Computed values

Ni26Pt5AuGe29Si2B (Pm), (0 1 1) facet by r²SCAN (remark: on the Ge7B side of (011), with the saddle 0.30 eV below the gas) -> r2SCAN activation energy for H2O dissociation from the gas phase 0.00 eV
Nb2ReRuAu2 (Pmma), (1 0 0) facet by r²SCAN (remark: on (100), with the saddle 0.51 eV below the gas) -> r2SCAN activation energy for H2O dissociation from the gas phase 0.00 eV
HfNb4C5 (I4/mmm), (0 0 1) facet by r²SCAN (remark: on (001), O next to Nb, H to C and Nb) -> r2SCAN activation energy for H2O dissociation from the gas phase 0.04 eV, r2SCAN activation energy for dissociation of adsorbed H2O 0.69 eV, transition-state (TS) energy for H2O splitting at the r2SCAN level 0.04 eV
Co3Pt4Si (Cmmm), (0 1 0) facet by r²SCAN (remark: on (010), next to Pt) -> r2SCAN activation energy for H2O dissociation from the gas phase 0.54 eV, r2SCAN activation energy for dissociation of adsorbed H2O 0.95 eV, transition-state (TS) energy for H2O splitting at the r2SCAN level 0.54 eV, r2SCAN dissociative adsorption energy of H2O (adjacent fragments) 0.26 eV